Calculated properties

* 4H-SiC, defect pair of carbon-site chlorine and silicon-site vanadium, 4H polytype, charge 0, spin 1, on the quasi-cubic site of C and the quasi-cubic site of Si, about Cs symmetry, nucleus: Si with 4 C at 1.84 to 1.90 Å, 3.16 Å from the atom with the most spin, mean of 4 alike: HSE06 hybrid DFT (remark: the isotropic part lacks core polarization) ²⁹Si principal hyperfine coupling constant (smallest in magnitude) -4.87 MHz, ²⁹Si hyperfine parameter A_2 (principal values ordered by magnitude) -5.38 MHz, silicon-29 hyperfine interaction along the principal axis of strongest coupling -6.77 MHz
* the second intermediate in the aqueous oxidation of the Ge-Si bond of Ge(SiH3)2(OH)-SiH3 (a cluster model of SiGe) by H2O2 with HF, 3 further explicit waters, etchant at 1 mol/L, its parts already together, multistep oxidation; at this point: with the bond broken and nothing in its place: B3LYP-D4/C-PCM Ge-Si bond distance (bond to the leaving group) 3.956 Å